DFT results

Formula	Functional	Computed minimum direct band gap [eV]
dwornikite (NiSO4·H2O)	hybrid DFT (HSE06)	5.60